DFT results

Task: estimate the PBE0-D3(BJ) result for gaseous CH3CH2CH3.
Answer: dipole moment 0.09 D, HOMO energy -9.11 eV, computed HOMO-LUMO gap 9.02 eV, zero-point energy 271.6 kJ/mol and standard entropy at 298 K 268 J/(mol K)

Task: estimate the r2SCAN meta-GGA result for Σ5 (210)[001] symmetric tilt grain boundary of Cu3Au-type Al3Sc with substitutional Sc on Al sites (0.89 solutes per nm² of boundary) (remark: not checked against measurements).
Answer: segregation energy from the same sort of site in bulk Al3Sc (negative if bound) (most stable site) -0.58 eV

Task: estimate the r²SCAN+rVV10 result for a surface Si atom (bonded to 4 N; 3.6 Å below the adsorbate-free surface's top heavy atom) beside intact adsorbed Ti(NMe2)4 on amorphous Si3N4 surface with 4.3 NH2 and 4.3 NH groups per nm² (areal coverage of 0.86 per square nanometer) (remark: one small patch, and a learned potential made the glass; the surface is metastable, as it has a lower form; partly dissociated, with a bond stretched by over 18%; a bond of the surface opens).
Answer: shortest bond length Si-N 1.73 Å and longest bond length Si-N 1.77 Å

Task: estimate the r²SCAN+rVV10 result for the reaction Si-H + H2S → Si-SH + H2 of one molecule with one Si-H bond in a-SiN:H with 20 at.% H (Si44N62H26 model) (at one 1.47 Å bond picked as typical, with the attacked Si bonded to 1 H and 3 N, and the leaving H to 1 Si, at the transition state) (remark: the glass is a bond-switching model; other bonds change too; leaves out any barrier to the bond's final parting).
Answer: imaginary wavenumber with the rest of the glass held still 770 cm-1, distance from the attacked Si to the leaving H 1.63 Å, distance from the attacked Si to the molecule's S 2.63 Å, distance from the molecule's S to the transferred H 1.72 Å and distance from the leaving H to the transferred H 0.95 Å